crystal	space group	system	theory	remark	result
gas-phase reaction AlH2Me → AlHMe + H	-	-	r2SCAN-D4//PBE0-D3(BJ)	not checked against measurements	bond dissociation energy at 298 K (as an enthalpy) 338.2 kJ mol⁻¹
GaAs	F-43m	Tl_Ga at the (111) intrinsic stacking fault, 0 charge state, referenced to the corresponding site in the bulk	PBEsol on rescaled r2SCAN geometries (VASP)	not checked against measurements	site energy ΔE in a hexagonal (h) stacking environment, 0.4 Å from the centre of the planar defect towards the cation-terminated face -0.029 eV; site energy E_site in hexagonal (ABA) stacking at a distance of 2.9 Å from the central plane of the fault in the anion-face direction -0.024 eV
a-InGaZnO4 (cooling rate 3 K/ps)	-	Ga atom (bonded to 4 O at 1.82 to 1.88 Å), undefected host, quenched structure no. 4	r²SCAN	such values missed their lab check; a learned potential made the glass	⁷¹Ga C_Q -15.0 MHz; electric-field-gradient (EFG) asymmetry η 0.73
amorphous SiO2 (4.1 OH per nm²) that has undergone O-H* + MoCl5 → O-MoCl4* + HCl	-	reaction MoCl4* + H2 → MoHCl3* + HCl, 1.45 nm² supercell	r2SCAN+rVV10	not checked against measurements; one patch of a glass that a learned potential made; the precursor's own reaction is doubtful; the slab has a lower form	ΔE, separated reactants → separated products 1.03 eV
Si(100)-(2×1) surface with every dimer terminated by one H per atom, loaded with 5.1 HF/nm²	-	removal of one surface atom as SiF2(g), 1.18 nm² surface cell	HSE06//r2SCAN+rVV10	not checked against measurements; a rebuilt layer, which a real surface needn't reach; an upper bound	minimum removal energy over the sites sampled, any ligands coming from the surface 1.94 eV
clean Si(001)-2×1, with its top three layers of Ge	-	reaction Ge2H6(g) → GeH3* + GeH3* (dissociative adsorption; the two halves go to facing atoms of two dimer rows) at whichever two nearby dimer atoms give the lowest path (bare Ge and bare Ge), 2.36 nm² cell	HSE06-D3(BJ)//r2SCAN+rVV10	r2SCAN+rVV10 missed its lab check on barriers	ΔE‡ (from the adsorbed state) 0.60 eV; ETS − E(separated reactants) -0.17 eV; activation energy of the reverse reaction 1.44 eV; energetic span δE, max(Ej − Ei) with state j after state i 0.60 eV
HCO* → CH* + O* on the Si-terminated CoSi2(111) surface	-	-	harmonic transition-state theory on rev-vdW-DF2	this method missed its lab check on barriers	log10 kf(200 °C) in s⁻¹ 2.4; log10 kf(300 °C) in s⁻¹ 4.2; log10 kf(400 °C) in s⁻¹ 5.5; log10(k_rev/s⁻¹) at 300 °C, per site at unit coverages 7.2
gas-phase reaction GaH2Br → GaH + HBr	-	-	transition-state theory on PBE0-D3(BJ)	not checked against measurements; the saddle lies below the separated products	log10 of the first-order rate coefficient at the high-pressure limit, in s⁻¹, at 200 °C -8.2; log10 of the first-order rate coefficient at the high-pressure limit, in s⁻¹, at 300 °C -4.3; log10 of the first-order rate coefficient at the high-pressure limit, in s⁻¹, at 400 °C -1.6